Calculated properties

We ran r2SCAN ΔSCF on r2SCAN+rVV10 geometries on a C atom (in C3H9Si; bonded to 3 H and Si; one of 3 alike) of the adsorbed product of the step SiHMe3 → SiMe3* + H* on uncovered (111) face of copper (θ = 1.14 nm⁻²) (remark: its lab check passed, but had no case like this; the product may have lower forms) and found that its C 1s core-level binding energy (CLBE, Fermi-level reference, aligned to one measured peak) is 283.56 eV.
When a C atom (bonded to O and Co; C-O 1.17 Å, C-Co 1.74 Å; one of 2 alike) of intact adsorbed dicobalt hexacarbonyl tert-butylacetylene on bare, unpassivated (0001) surface of the α polymorph of Al2O3 (θ = 0.73 nm⁻²) is calculated with PBEsol ΔSCF on r2SCAN+rVV10 geometries (remark: its lab check passed, but had no case like this; a bond of the surface opens; less sure, as electrons probably drifted into a level that the hole pulls down), the C 1s core-level binding energy (CLBE, from the surface's pre-adsorption vacuum level, aligned to one measured peak) is 293.19 eV.
We ran r2SCAN ΔSCF on r2SCAN+rVV10 geometries on a C atom (in C6H16N, which has no bond to the surface; bonded to 3 H and C; one of 3 alike) of reacted NEt3 (turned into C6H16N (with H from the slab, with no bond to the surface)) on (001)-oriented anatase TiO2 after surface hydroxylation (4.7 × 10¹⁴ terminal OH groups/cm²) (θ = 0.78 nm⁻²) (remark: the real surface's full reconstruction is left out; other products may be lower) and found that its C 1s core-level binding energy (CLBE, from the surface's pre-adsorption vacuum level, aligned to one measured peak) is 291.25 eV.
We ran RPBE ΔSCF on r2SCAN+rVV10 geometries on a C atom (bonded to H and 2 C, and to Mo of the surface; C-C 1.46 to 1.47 Å, C-surface Mo 2.45 Å) of intact adsorbed (benzene)(1,3-cyclohexadiene)ruthenium on uncovered (110) face of molybdenum (θ = 0.89 nm⁻²) (remark: its lab check passed, but had no case like this; partly dissociated, with a bond stretched by over 18%) and found that its C 1s core-level binding energy (CLBE, Fermi-level reference, aligned to one measured peak) is 284.43 eV.
We ran PBEsol ΔSCF on r2SCAN+rVV10 geometries on a C atom (in a molecule with no bond to the surface; bonded to 2 H, C and Si) of intact adsorbed Si(nPr)(OMe)3 on α-cristobalite SiO2(101) with 2.4 OSiMe3 and 2.4 OH per nm² (coverage 0.61 per nm²) (remark: its lab check passed, but had no case like this; one of several forms of this termination) and found that its C 1s core-level binding energy (CLBE, from the surface's pre-adsorption vacuum level, aligned to one measured peak) is 289.53 eV.
We ran HSE06 ΔSCF on r2SCAN+rVV10 geometries on a C atom (in C6H18N3Zr; bonded to 3 H and N; one of 6 alike) of the adsorbed product of the step O-H* + Zr(NMe2)4 → O-Zr(NMe2)3* + HNMe2 on hydroxylated hexagonal La2O3(0001), with 10.0 OH per nm² (coverage 0.83 per nm²) (remark: its lab check passed, but had no case like this; one of several forms of this termination; the surface is metastable, as it has a lower form; the product may have lower forms; a little less sure, as it converged slowly) and found that its C 1s core-level binding energy (CLBE, from the surface's pre-adsorption vacuum level, aligned to one measured peak) is 288.98 eV.
When a C atom (in C3H7O; bonded to H, O and 2 C) of reacted iPrOH (split into C3H7O (on Ta) and H (on Ta)) on bare θ-TaN(0001), ending in Ta (θ = 1.12 nm⁻²) is calculated with r2SCAN ΔSCF on r2SCAN+rVV10 geometries (remark: its lab check passed, but had no case like this; the surface is metastable, as it has a lower form; other products may be lower), the C 1s core-level binding energy (CLBE, Fermi-level reference, aligned to one measured peak) is 286.56 eV.
We ran r2SCAN ΔSCF on r2SCAN+rVV10 geometries on a C atom (in a molecule with no bond to the surface; bonded to H and 2 C; one of 5 alike) of intact adsorbed PhSH on Ru(0001), with a full layer of H in fcc hollows (coverage 0.99 per nm²) (remark: its lab check passed, but had no case like this; a charge-transfer final state, so the main line may lie higher) and found that its C 1s core-level binding energy (CLBE, Fermi-level reference, aligned to one measured peak) is 284.26 eV.
We ran RPBE ΔSCF on r2SCAN+rVV10 geometries on a C atom (in C5H5; bonded to H and 2 C, and to Pd of the surface; one of 5 alike) of reacted MgCp2 (split into C5H5Mg (on Pd) and C5H5 (on Pd)) on bare Pd(111) (coverage 0.95 per nm²) (remark: its lab check passed, but had no case like this; other products may be lower) and found that its C 1s core-level binding energy (CLBE, Fermi-level reference, aligned to one measured peak) is 284.10 eV.
When a C atom (bonded to O and Mo, and to O and 2 Cu of the surface) of intact adsorbed Mo(CO)6 on bare Cu2O(111) (coverage 0.81 per nm²) is calculated with r2SCAN ΔSCF on r2SCAN+rVV10 geometries (remark: its lab check passed, but had no case like this; another termination may be more stable; the surface is metastable, as it has a lower form; partly dissociated, with a bond stretched by over 18%; includes a rearrangement of the slab; a bond of the surface opens; less sure, as electrons probably drifted into a level that the hole pulls down), the C 1s core-level binding energy (CLBE, from the surface's pre-adsorption vacuum level, aligned to one measured peak) is 292.24 eV.
We ran PBEsol ΔSCF on r2SCAN+rVV10 geometries on a C atom (in C3H9Si; bonded to 3 H and Si; one of 2 alike) of reacted SiMe3Cl (split into C3H9Si (on O and Y) and Cl (on Y)) on uncovered (111) face of Y2O3 in its bixbyite form (θ = 0.52 nm⁻²) (remark: its lab check passed, but had no case like this; other products may be lower) and found that its C 1s core-level binding energy (CLBE, from the surface's pre-adsorption vacuum level, aligned to one measured peak) is 288.94 eV.
When a C atom (in C2H6InO; bonded to 3 H and O) of the adsorbed product of the step O-InMe2* + H2O2 → O-InMe(OMe)* + H2O (earlier: InMe3 binds at O-H and loses Me as CH4) on hydroxylated bixbyite In2O3(111), with 3.4 bridging OH per nm² (coverage 0.56 per nm²) is calculated with HSE06 ΔSCF on r2SCAN+rVV10 geometries (remark: its lab check passed, but had no case like this; the product may have lower forms), the C 1s core-level binding energy (CLBE, from the surface's pre-adsorption vacuum level, aligned to one measured peak) is 290.51 eV.
When a C atom (in C8H20N2OTa; bonded to 3 H and C; C-C 1.53 Å; one of 3 alike) of the adsorbed product of the step O-Ta(NtBu)(NEt2)2* + H2O → O-Ta(NtBu)(NEt2)(OH)* + HNEt2 (earlier: Ta(NtBu)(NEt2)3 binds at O-H and loses NEt2 as HNEt2) on hydroxylated m-HfO2(-111) with terminal and bridging OH coverages of 2.3 and 2.3 nm⁻² (θ = 0.76 nm⁻²) is calculated with r2SCAN ΔSCF on r2SCAN+rVV10 geometries (remark: its lab check passed, but had no case like this; the product may have lower forms), the C 1s core-level binding energy (CLBE, from the surface's pre-adsorption vacuum level, aligned to one measured peak) is 289.50 eV.
When a C atom (bonded to 3 H and N; one of 6 alike) of intact adsorbed HfCp(NMe2)3 on bare Pt(111) (coverage 0.94 per nm²) is calculated with PBEsol ΔSCF on r2SCAN+rVV10 geometries (remark: its lab check passed, but had no case like this), the C 1s core-level binding energy (CLBE, Fermi-level reference, aligned to one measured peak) is 285.11 eV.
We ran r2SCAN ΔSCF on r2SCAN+rVV10 geometries on a C atom (in C5H14NSi; bonded to 2 H and N, and to 3 Ti of the surface) of reacted SiMe3(NMe2) (split into C5H14NSi (on Ti) and H (on Ti)) on bare Ti(0001) (coverage 0.84 per nm²) (remark: its lab check passed, but had no case like this; other products may be lower) and found that its C 1s core-level binding energy (CLBE, Fermi-level reference, aligned to one measured peak) is 285.08 eV.
We ran RPBE ΔSCF on r2SCAN+rVV10 geometries on a C atom (bonded to 3 H and C; one of 3 alike) of intact adsorbed tBuOH on Ir(111)-(2×2) with 0.25 ML of O in fcc sites (θ = 0.98 nm⁻²) (remark: its lab check passed, but had no case like this; the hole is probably overscreened in this small cell) and found that its C 1s core-level binding energy (CLBE, Fermi-level reference, aligned to one measured peak) is 284.55 eV.